RPBE//rev-vdW-DF2 run on the reaction Ru(Cp)* + O* → Ru* + cyclo[CH(O)CHCHCHCH]* on Ru(0001) (remark: the saddle is only one stage's, and another may be higher; DFT didn't follow the whole path) finished: barrier height from the separately adsorbed reactants = 3.11 eV
DFT (PBEsol) run on Si_Al in the TiN(001)/a-Al2O3/TiN(001) stack with 5.2 excess O per nm², site coordinated to 1 N and 5 O, 2.2 Å from the electrode's surface plane at interface 1, 8.6×10¹³ cm⁻² (remark: one site in one model) finished: number of electrons transferred from the defect to the electrode (Bader) = 0.31, Bader partial charge of Si = 3.17 e